Calculated properties

crystal  symmetry  case  functional  remark  result
tetragonal BeZn₃O₄  I4̄2m  at 5 GPa  GGA-PBEsol  -  lowest zone-centre optic mode frequency (negative when imaginary) 134.6 cm⁻¹
Cl  Fmmm  at 2 GPa  r²SCAN  -  theoretical band-gap energy 1.0 eV
Hg2Te2Se3S  Cm  -1.5% biaxial strain in the (001) plane  r²SCAN+D3(BJ)  -  volume per atom 26 Å3/atom
tetragonal K₂Ba₂BiSb  P4̄m2  -2.25% biaxial strain in the (100) plane, other dimensions held  GGA-PBEsol  doubtful  average electronic part of the relative permittivity 6.562; directionally averaged long-wavelength refractive index 2.562
tetragonal Ta₂MoIr  P4/mmm  -  GGA-PBEsol  -  Debye temperature ΘD from the average sound velocity 312.9 K
rhombohedral La₂AlGaO₆  R3̄  -  PET-OMat-S (machine-learned potential)  -  lowest zone-centre optic mode frequency (negative when imaginary) 72.04 cm⁻¹
trigonal HfW₄Se₁₀  P3̄m1  -  HSE  -  theoretical band-gap energy 0.0 eV
triclinic Ag₂InGaSeTe₃  P1  -  r²SCAN  -  volume per atom 31 Å3/atom